| compound | symmetry | case | functional | remark | result |
|---|---|---|---|---|---|
| SiICH2CHCH2 adsorbed on RhSi(011) (MnP type, b < a < c setting) with Si termination | - | - | RPBE//rev-vdW-DF2 | the same calculation in rev-vdW-DF2 missed its lab check | E_form using CH4, SiH4, HI and H2 gases as references 1.90 eV |
| CF3⁻ formation from gaseous In(CF3)3 by electron-induced ion-pair dissociation, leaving In(CF3)2⁺ | - | - | ωB97M-V//ωB97X-D3(BJ) | not checked against measurements | reaction threshold energy from thermochemistry at 0 K 8.34 eV |
| gaseous Rh(O)H2⁺ | - | triplet, rearranged, cation of: dihydridooxorhodium | ωB97X-D3(BJ) | - | harmonic wave number ν̃ of vibration 1 of 6 in order of increasing energy 372 1/cm; harmonic wave number ν̃ of vibration 2 of 6 in order of increasing energy 587 1/cm; harmonic wave number ν̃ of vibration 3 of 6 in order of increasing energy 826 1/cm; harmonic wave number ν̃ of vibration 4 of 6 in order of increasing energy 1019 1/cm; harmonic wave number ν̃ of vibration 5 of 6 in order of increasing energy 1284 1/cm; harmonic wave number ν̃ of vibration 6 of 6 in order of increasing energy 3475 1/cm |
| the aqueous cleavage of the Si-O bond of Si(OSiH3)2(OH)-OSiH3 (a cluster model of SiO2) by two HF | - | 3 further explicit waters, etchant at 1 mol/L, its parts already together, associative path | r2SCAN-D4/SMD//B3LYP-D4 | this method missed its lab check | overall free-energy barrier ΔG‡ (25 °C, largest climb from the reactants or any earlier minimum) 58.0 kJ mol⁻¹; log10 of the pseudo-first-order Eyring rate constant per bond in s⁻¹ at 25 °C and 1 mol/L preassociated etchant 2.6 |
| amorphous mixed oxide of indium, gallium and zinc in the atomic proportions 3:2:1 | - | O atom (bonded to 2 In and 1 Ga at 1.82 to 2.12 Å) (the higher in coupling of 2 such), defect-free, quenched sample 1 | r2SCAN with semicore states | such values missed their lab check; a learned potential made the glass | ¹⁷O quadrupole coupling constant (C_Q) 5.49 MHz |
| Si(100)-2×1 with the dangling bond of every dimer atom saturated by one Br | - | etch step (*Si)2(*SiBr)SiBr + HF(g) → (*Si)2(*SiBr)SiF + HBr(g) (HF replacing Br), 1.18 nm² cell | rev-vdW-DF2//r2SCAN+rVV10 | r2SCAN+rVV10 missed its lab check on barriers | E_act (adsorbed reactants → TS) 1.01 eV; energy of the transition state with respect to the infinitely separated reactants 0.83 eV; reverse barrier from the adsorbed products 1.13 eV; ΔE_overall (maximum of later-state minus earlier-state energy, incl. desorption) 1.01 eV |
| LuNi4P2 | P42/mnm, #136 | r2SCAN structure | PBEsol + Boltzmann transport with a constant mean free path | not checked against measurements | transverse orbital magnetoresistance ratio averaged over three axes for field times mean free path of 100 T nm 3.3 %; transverse orbital magnetoresistance ratio averaged over three axes for field times mean free path of 1000 T nm 66 %; orbital magnetoresistance with field parallel to current (average of three axes, B times mean free path = 100 T nm) 1.7 %; orbital magnetoresistance with field parallel to current (average of three axes, B times mean free path = 1000 T nm) 25 % |
| NiAl | Pm-3m, #221 | O trapped at a vacancy of Ni, O next to 4 Al and 1 Ni | DFT (r2SCAN) | - | lowest of the three local vibrational mode energies of O (host atoms fixed) 41 meV; O LVM energy (middle of 3 modes, fixed host) 41 meV; ħω_max of the three O modes (fixed host) 48 meV |
| amorphous mixed oxide of indium, gallium and zinc in the atomic proportions 1:1:4 | - | Zn atom (neighbours O at 1.90, 1.94 and 2.07 Å; nearest metal Zn at 2.76 Å; 1.7 Å from the defect) at an O vacancy (charge +1; the missing O was bonded to 1 In and 3 Zn; nearest metals Zn at 1.7 Å, Zn at 1.7 Å, Zn at 1.9 Å, In at 2.4 Å and Ga at 3.6 Å) | DFT (r2SCAN) | a learned potential made the glass; this form is never the stable one in HSE06 | site-projected s spin magnetisation (PAW sphere) 0.013 electrons; atomic p spin population (PAW sphere) 0.027 electrons; spin-up minus spin-down d occupation in the atom's PAW sphere 0.023 electrons |
| isolated neutral W–Ir diatomic system | - | lowest electronic state found, head-on collision, by centre-of-mass energy | scalar-relativistic LDA | not checked against measurements; lacks spin-orbit coupling, which matters here | classical turning point at 1 eV 1.658 Å; classical turning point at 3 eV 1.626 Å; classical turning point at 10 eV 1.540 Å; classical turning point at 30 eV 1.403 Å; classical turning point at 100 eV 1.198 Å |
| amorphous In-Zn mixed oxide with a molar In-to-Zn ratio of 1:1 | - | In atom (bonded to 6 O at 2.08 to 2.30 Å), defect-free, quenched sample 3 | DFT (r2SCAN) | such values missed their lab check, which had only other elements; a learned potential made the glass | ¹¹⁵In quadrupolar coupling constant C_Q -190 MHz; asymmetry η_Q of the quadrupole coupling tensor 0.24 |
| ZrN | Fm-3m, #225 | Mn diffusion via vacancies, on N's site, paired with a vacancy of N | DFT (r2SCAN) | not checked against measurements; activation energies built on it missed their lab check | migration barrier in all three dimensions 2.53 eV; highest transition-state energy among the impurity hops, referenced to the ground-state impurity–vacancy complex 1.49 eV |
| InGaZnO4 (amorphous) | - | O atom (bonded to 1 In, 2 Ga and 1 Zn; 2.92 Å from the defect) at an O vacancy holding two H (charge 0; as two H on metals; the missing O was bonded to 1 In, 1 Ga and 1 Zn; nearest metals Ga at 1.9 Å, Zn at 2.3 Å, In at 2.5 Å, Ga at 2.8 Å and Ga at 3.1 Å) | DFT (r2SCAN) | such values missed their lab check; a learned potential made the glass; includes a lasting rearrangement of the glass; the sign means little, as η is near 1 | ¹⁷O quadrupole coupling constant (C_Q) 3.36 MHz; asymmetry η_Q of the quadrupole coupling tensor 0.90 |
| amorphous Ga-Zn oxide (Ga:Zn = 2:1) | - | metal with a share of the trapped electrons at interstitial H (charge -1; with two electrons trapped on metals) | LAK on r2SCAN geometries | such values missed their lab check; a learned potential made the glass; most sites include a lasting rearrangement of the glass; most sites are probably less stable than at charge +1 | average absolute value of e²qQ/h (C_Q) for ⁷¹Ga at 7 such sites occupied by gallium 28.4 MHz; minimum magnitude of C_Q(⁷¹Ga) over 7 such Ga sites 22.6 MHz; magnitude of the strongest ⁷¹Ga NMR quadrupolar coupling C_Q among 7 such Ga sites 35.1 MHz; SD (1σ) of absolute ⁷¹Ga C_Q values (7 Ga sites) 4.2 MHz |
| unsupported 8-cation-layer ZrO2 (111) slab cleaved from the cubic Fm-3m phase | - | bare, held to its symmetry | LDA on r2SCAN+rVV10 geometries | not checked against measurements; keeps its phase only while its symmetry is held | E_surf (mean of both faces) 1.26 J/m²; ΔE_tot w.r.t. the bulk P21/c phase 315.3 meV per cation; abs(E_vac(top face) − E_vac(bottom face)) 0.00 eV |
| short-circuited SrRuO3/BaTiO3/SrRuO3 (001) capacitor with a tetragonal P4mm film and SrO-terminated electrodes | - | 17 cation planes thick, ending in TiO2, cubic perovskite SrRuO3 strained to fit the film, abrupt single-domain model, with Hf in place of all the outermost cations at its top interface, polarized toward the top interface | LDA on r2SCAN+rVV10 geometries | the same calculation in HSE06 missed its lab check; a band edge may be pinned at the Fermi level | electron injection barrier at the electrode from which the polarization points away 0.80 eV; φ_Bn at the interface where P points from the film into the electrode 0.10 eV; E_F − E_V at the interface that the polarisation points away from 0.96 eV; hole injection barrier at the electrode to which the polarization points 1.66 eV |
| the gas-phase dissociation Si2HCl5⁻ → SiHCl2SiCl2 + Cl⁻ | - | parent molecule: pentachlorodisilane | ωB97M-V//ωB97X-D3(BJ) | not checked against measurements | fragmentation energy at 0 K 2.10 eV |
| wurtzite GaN with Ti on 18.8% of the cation sites and compensating vacancies on 6.25% of the cation sites | - | stress-free, one quasi-random Ga36Ti9N48 cell, uniform polarization reversal through the layered hexagonal structure | DFT-LDA | not checked against measurements | barrier height for polarization switching 262.4 meV per formula unit; ΔE between final and initial polarization states, E_final − E_initial, with dopants kept on their original sites 26.1 meV per formula unit; spontaneous polarisation along c, taken as half the switched charge 132.6 μC/cm2 |
| AlClF* → AlF* + Cl* on the Al-terminated Al3Ti(110) surface | - | - | harmonic transition-state theory on r2SCAN+rVV10//rev-vdW-DF2 | the same calculation in rev-vdW-DF2 missed its lab check on barriers | log10(k_f/s⁻¹) at 200 °C 7.3; log10(k_f/s⁻¹) at 300 °C 8.3; log10(k_f/s⁻¹) at 400 °C 9.0; common logarithm of the rate constant of the back reaction in s⁻¹ per site, at 300 °C and unit coverages 12.1 |
| asymmetric 91° (9 -1 2)/(0 1 -5) GB in C11b-WSi2 | - | - | PBEsol+SOC + Landauer transport | the same calculation in r2SCAN missed its lab check on pure metals' clean boundaries; a lower structure may exist; sensitive to the cell, as the crystal has few channels | RA product 12.3 fΩ m²; mean probability of electron backscattering into the (9 -1 2) grain for incidence from that grain 60.8 %; mean probability of electron backscattering into the (0 1 -5) grain for incidence from that grain 68.1 %; Landauer conductance per unit area 0.05232 ×10¹⁵ S/m² |
| GaN(10-10), with one NH2 on each top Ga and one H on each top N | - | reaction N-H* + SiMe3(NMe2) → N-SiMe3* + HNMe2 (first ligand exchange), 0.99 nm² cell | HSE06-D3(BJ)//r2SCAN+rVV10 | r2SCAN+rVV10 missed its lab check on barriers | barrier height referenced to the adsorbed state 1.83 eV; E_TS − E(separated reactants) 1.17 eV; reverse barrier from the adsorbed products 1.97 eV; ΔE‡_overall, largest rise from any state to a subsequent one, desorption step included 1.83 eV |
| OH-covered Cu2O(100) (5.6 bridging OH per nm²), a model for native Cu oxide | - | reaction EtOH → OEt* + H* (by O-H scission; EtOH = ethanol), 1.43 nm² cell, gas at 10 Pa | transition-state theory on r2SCAN+rVV10 | this method missed its lab check on sticking probabilities; the product can fall back, so it assumes a further step that takes 1 s; with estimated vibrations | log₁₀ of the net reaction rate per surface site (s⁻¹) at 150 °C, side reactions ignored -3.7; log₁₀ of the net reaction rate per surface site (s⁻¹) at 250 °C, side reactions ignored -5.6; log₁₀ of the net reaction rate per surface site (s⁻¹) at 350 °C, side reactions ignored -6.9; log₁₀ of the net reaction rate per surface site (s⁻¹) at 450 °C, side reactions ignored -7.9 |
| the gas-phase ion-pair formation e⁻ + AsH2I → AsH2⁺ + I⁻ + e⁻ | - | - | PBE0-D3(BJ)//ωB97X-D3(BJ) | not checked against measurements | reaction threshold energy from thermochemistry at 0 K 8.63 eV |
| aqueous [TiO(OH)3]⁻ | - | tetrahedral, singlet | B3LYP-D4/C-PCM with no outer waters | - | harmonic wavenumber of the highest-frequency mode 3819 1/cm |